DFT results

Calculations on P15H (No. 2) with r²SCAN+rVV10 yield a mean Bader charge (P) of 0.03 e and a mean Bader charge (H) of -0.46 e.
Calculations on Ag3AsSe4 (Pmn21) with r²SCAN+rVV10 yield a mean Bader basin volume (Ag) of 21.5 Å³, a mean Bader basin volume (As) of 18.1 Å³ and a mean Bader basin volume (Se) of 28.5 Å³.